First-principles data

Compound, Space group, System, Theory, Remark, Result
indium gallium oxide (InGa₃O₆), Cm, "(010) biaxial strain, ε = +2%", GFN1-xTB (tight binding), -, "ΔE vs. the undeformed cell 6.473 meV/atom; average in-plane normal stress (+ tensile, − compressive) 4.244 GPa"
tin selenide (SnSe), Cmcm, -0.5% uniaxial strain parallel to [100], vdW-DF-C09, -, ΔE vs. the undeformed cell 0.128 meV/atom; axial stress under uniaxial loading (tensile positive) -0.316 GPa
Ga2Al2P3As, Amm2, -2.4% uniaxial strain along [010], PBEsol+D3, -, ΔE vs. the undeformed cell 4.816 meV/atom; axial stress under uniaxial loading (tensile positive) -3.083 GPa
Ru-Co-Ga compound Ru₃Co₂Ga₅, R-3m, "(0001) biaxial strain, ε = -1.5%", SevenNet-0 (machine-learned potential), -, "ΔE vs. the undeformed cell 5.294 meV/atom; average in-plane normal stress (+ tensile, − compressive) -4.214 GPa"
W-Ru compound W₃Ru, P2/m, +3.6% [010]/[100] shear strain, PET-OMat-S (machine-learned potential), -, ΔE vs. the undeformed cell 6.857 meV/atom; τ 3.865 GPa
tantalum niobium phosphide (TaNbP₂), Imm2, +1.5% [010]/[100] shear strain, DFT-PBE, -, ΔE vs. the undeformed cell 2.127 meV/atom; τ 2.852 GPa
MoSSe, -, "2D sheet, ε_biax = +1.5% in plane", DFT (r2SCAN), -, ΔE vs. the undeformed cell 6.276 meV/atom; avg. in-plane σ2D (tension > 0) 2.268 N/m
Ag2Sn3, P-3m1, -1% uniaxial strain along [11-20], DFT-PBE, doubtful, ΔE vs. the undeformed cell 0.304 meV/atom
Cu2InGaO4, P-3m1, +1.6% biaxial strain in the (10-10) plane, DFT-PBEsol, doubtful: it includes the strain energy of another functional's geometry, ΔE vs. the undeformed cell 11.76 meV/atom
Ta-Nb-Co compound Ta₃NbCo₈, R3m, "(0001) biaxial strain, ε = -1.5%", PET-OMat-S (machine-learned potential), -, "ΔE vs. the undeformed cell 8.058 meV/atom; average in-plane normal stress (+ tensile, − compressive) -6.936 GPa"
sodium cobalt tin oxide (Na₂CoSnO₄), C2/m, "(001) biaxial strain, ε = +2%", PET-OMat-S (machine-learned potential), -, "ΔE vs. the undeformed cell 5.435 meV/atom; average in-plane normal stress (+ tensile, − compressive) 3.527 GPa"
titanium tungsten aluminum carbide (Ti₂W₂AlC₃), P3m1, "(0001) biaxial strain, ε = +1.5%", PET-OMat-S (machine-learned potential), -, "ΔE vs. the undeformed cell 6.989 meV/atom; average in-plane normal stress (+ tensile, − compressive) 5.987 GPa"
titanium tantalum niobium carbide (TiTa₂NbC₄), Cmmm, "(001) biaxial strain, ε = -0.8%", MACE-MPA-0 (machine-learned potential), -, "ΔE vs. the undeformed cell 3.004 meV/atom; average in-plane normal stress (+ tensile, − compressive) -5.561 GPa"
Bi₄AsO₄Br, C2/m, -1% uniaxial strain parallel to [100], DFT-PBE, -, ΔE vs. the undeformed cell 0.594 meV/atom; axial stress under uniaxial loading (tensile positive) -0.876 GPa
TaSiC₂, P6₃mc, +1.8% [1-100]/[11-20] shear strain, MACE-MPA-0 (machine-learned potential), -, ΔE vs. the undeformed cell 0.952 meV/atom; τ 1.354 GPa
Hf₂Ti₂C₃N, R3m, +0.8% uniaxial strain parallel to [1-100], PET-OMAD-S (machine-learned potential), -, ΔE vs. the undeformed cell 0.850 meV/atom; axial stress under uniaxial loading (tensile positive) 3.154 GPa